First-principles data

At the r2SCAN+rVV10 level, Pnma Ni2Si(001) on P2/c MgWO4(110) (remark: this method failed a lab check: work of separation) shows a work of separation of 1.23 J/m².
At the r2SCAN+rVV10 level, DyNiSb(100) [F-43m] with a SnF3(100) [Fm-3m] overlayer shows a work of separation of 1.03 J/m², a shortest distance across of 2.24 Å and an interface dipole of 0.943 eV.
According to r2SCAN+rVV10, NiSi(111) [Pnma] with an In(101) [I4/mmm] overlayer, lattice match 2 has a work of separation of 2.29 J/m², a shortest distance across of 2.60 Å and a contact potential of -0.516 eV.
According to r2SCAN, Be2Ge2SbP3 [No. 5] has an energy of formation of -0.20 eV per atom.
At the r2SCAN+rVV10 level, Cu2O(111) [Pn-3m] with an InVO4(011) [Cmcm] overlayer shows a work of separation of 1.17 J/m², a shortest distance across of 1.80 Å and an interface dipole of 0.562 eV.
At the r2SCAN level, GaMg2Li2 [No. 63] shows an energy of formation of -0.17 eV per atom.
According to r2SCAN+rVV10, GaP(100) [F-43m] with a SrN2O6(100) [Pa-3] overlayer has a work of separation of 0.318 J/m², a shortest distance across of 2.25 Å and an interface dipole of 0.183 eV.
According to r2SCAN+rVV10 with HSE06 band edges, BaMg2P2(10-11) [P-3m1]/MgAl2C2(10-11) [P-3m1] has a valence offset (film less substrate) of -0.307 eV and a conduction offset (film less substrate) of -1.08 eV.
At the r2SCAN+rVV10 level, LaFeO3(100) [Pnma] with an InGaP2(112) [P-4m2] [zincblende (110)] overlayer shows a work of separation of 1.38 J/m², a shortest distance across of 1.95 Å and an interface dipole of 1.32 eV.
According to r2SCAN+rVV10, Pnma Co2Si(100) on Fd-3m C(100) has a shortest distance across of 1.89 Å and an interface dipole of -1.36 eV.
At the r2SCAN+rVV10 level, NiAl(110) on CaZrO3(001) (orthorhombic perovskite structure) shows a spacing of 2.15 Å.
According to r2SCAN+rVV10, ZnAl2O4(100) [Fd-3m] with a Li3NbO4(100) [I-43m] overlayer has a shortest distance across of 1.84 Å and an interface dipole of -1.41 eV.
At the r2SCAN+rVV10 level, Fdd2 PtF4(010) on Fd-3m Si(100), fit 2 shows a work of separation of 3.94 J/m², a shortest distance across of 1.59 Å and an interface dipole of 4.08 eV.
At the r2SCAN+rVV10 level, Nb4O5(101) [P4_2/nmc] with a Co2FeAl(111) [Fm-3m] overlayer shows a work of separation of 3.03 J/m², a shortest distance across of 1.92 Å and a contact potential of 0.698 eV.
At the r2SCAN with HSE06 band edges level, the LaGe/SiGe(001) interface shows an electron barrier of 0.438 eV and a hole barrier of 0.596 eV.
At the r2SCAN+rVV10 level, Ba2MgWO6(111) [Fm-3m] with an Al(111) [Fm-3m] overlayer, lattice match 2 (remark: this method failed a lab check: work of separation) shows a work of separation of 1.11 J/m².
At the r2SCAN+rVV10 level, KAs(001) [P2_12_12_1] with a MgF2(100) [P4_2/mnm] overlayer shows a work of separation of 0.308 J/m², a shortest distance across of 2.51 Å and an interface dipole of 1.26 eV.
At the r2SCAN+rVV10 level, GaSe(0001) [P6_3/mmc] with a TaB2(0001) [P6/mmm] overlayer, lattice match 2 shows a shortest distance across of 2.52 Å and an interface dipole of -0.0598 eV.
According to r2SCAN+rVV10, Re(0001)/1L MoS2 has a unrelaxed work of separation of 1.68 J/m², a spacing of 2.37 Å, a work function of the contact of 5.06 eV and a change of vacuum level on adding the sheet of -0.337 eV.
According to r2SCAN+rVV10, Ba2TiO4(001) [P2_1/c] with a Sr(0001) [P6_3/mmc] overlayer has a shortest distance across of 2.43 Å and an interface dipole of 2.21 eV.
According to r2SCAN+rVV10 with HSE06 band edges, the Pt(100) [Fm-3m]/NdS2(100) [P2_1/c] interface (remark: this method failed a lab check: a barrier's change between two metals on one substrate; 4f levels left out) has an electron barrier of -0.101 eV and a hole barrier of 1.12 eV.
According to r2SCAN+rVV10, GaN(110) [F-43m] with a Cs(110) [Im-3m] overlayer has a shortest distance across of 3.12 Å and an interface dipole of -1.64 eV.
At the r2SCAN+rVV10 level, Fm-3m HoAs(100) on P-4m2 InGaP2(001) [zincblende (100)], fit 4 shows a shortest distance across of 2.47 Å and an interface dipole of -0.565 eV.
According to r2SCAN+rVV10 with HSE06 band edges, P63/mmc Dy(10-10) on Fm-3m BaTe(100) (remark: this method failed a lab check: a barrier's change between two metals on one substrate; 4f levels left out) has an electron barrier of 0.0397 eV and a hole barrier of 2.00 eV.